monoclinic Co$_{2}$NiCu$_{2}$ (space group C2/m)
functional: DFT-PBEsol
net spin moment: 0.73 μB per atom

tetragonal Mn$_{2}$IrZn$_{2}$PtAl$_{2}$ (space group P-4m2)
functional: DFT-PBEsol
net spin moment: 0.87 μB per atom

hexagonal Fe$_{3}$PbTe$_{2}$ (space group P6$_{3}$/mmc)
functional: rVV10
net spin moment: 1.14 μB per atom

MnFeSe2 (space group P-4m2)
functional: DFT (LDA)
net spin moment: 0.79 μB per atom

trigonal Fe$_{3}$Co$_{4}$Sn$_{2}$ (space group P-3m1)
functional: PBEsol+SOC
net spin moment: 1.47 μB per atom

tetragonal PdPt$_{4}$Ni$_{3}$ (space group I4/mmm), +0.5% biaxial strain parallel to (110)
functional: DFT-HSE06
net spin moment: 0.62 μB per atom

monoclinic Co$_{3}$Au$_{3}$Sn$_{2}$ (space group Pm), uniaxial strain ∥ [010]: -1%
functional: DFT-PBEsol
net spin moment: 0.00 μB per atom

tetragonal HfNbMn$_{2}$ (space group P4/mmm)
functional: DFT-PBEsol
net spin moment: 0.09 μB per atom

monoclinic HfTaTi$_{2}$O$_{8}$ (space group C2/m)
functional: DFT-r2SCAN
net spin moment: 0.08 μB per atom

MnFeGe (space group P63/mmc), at 3 GPa
functional: DFT-PBEsol
net spin moment: 0.89 μB per atom

U2Ni3Al (space group P63/mmc), +1.6% uniaxial strain along [11-20]
functional: DFT-r2SCAN
net spin moment: 0.56 μB per atom

cubic Cu$_{2}$CoSn (space group F-43m), lattice parameters set to Au$_{2}$CoSn values
functional: DFT-PBEsol
net spin moment: 0.30 μB per atom